Simulation summary

crystal  space group  system  theory  mean nearest-neighbor separation [Å]  film thickness (nucleus to nucleus) [Å]  minimum atomic pair distance r_min [Å]
NiAs-type NiBi  P63/mmc  (10-10) surface, 10.7 Å film  PBEsol  2.596  9.212  2.518